With r²SCAN+U, we obtain for the (010) face of tungsten(VI) oxide (WO₃) (space group Cc) a surface energy σ of 0.92 J m⁻².
Calculations on Bi₆Ge₁₇Mg₄₉Sb₄ (space group F-43m) (temperature: 300) with Boltzmann equation in PET-MAD, on a structure that the potential relaxed and DFT didn't yield an off-diagonal fraction κ_OD/κ_L at room temperature (phonon Boltzmann transport, MLFF) of 48.18 %, a 4-phonon scattering normalised by total scattering for heat-transporting modes at room temperature (phonon Boltzmann equation, MLFF) of 10.1 %, a phonon mean-free-path at a normalised accumulated thermal conductivity of 0.5 at room temperature (Peierls–Boltzmann equation, ML interatomic potential) of 38.2 nm, a lattice thermal conductivity along the a axis at room temperature from the Boltzmann transport equation with a machine learning interatomic potential of 0.94 W/m-K, a bb component of the lattice thermal conductivity tensor at room temperature (BTE with MLIP force constants) of 0.94 W/m-K and a lattice thermal conductivity along [001] at room temperature obtained by solving the BTE with MLIP force constants of 0.94 W/m-K.